Simulation summary

[HSE06 on r²SCAN+rVV10 geometries] antipolar Pbca phase of ZrO2 with 12.5% Ti substitution on the cation sublattice, clamped to the polar phase's (001) plane at 0% biaxial strain, in its own lowest orientation, one quasi-random Zr28Ti4O64 cell (remark: not checked against measurements): highest occupied level relative to that of the polar Pca2_1 film, aligned at the anions = -0.10 eV, E_CBM − E_CBM(polar Pca21 film), aligned at the anions = -0.13 eV
[HSE06 on r²SCAN+rVV10 geometries] polar orthorhombic (Pca21) Hf0.5Zr0.5O2 with Sr on 3.12% of the cation sites and compensating vacancies on 1.56% of the O sites, clamped to the polar phase's (001) plane at +1% biaxial strain, in its own lowest orientation, one quasi-random Zr16Hf15SrO63 cell (remark: not checked against measurements): highest occupied level relative to that of the polar Pca2_1 film, aligned at the anions = -0.01 eV, E_CBM − E_CBM(polar Pca21 film), aligned at the anions = 0.05 eV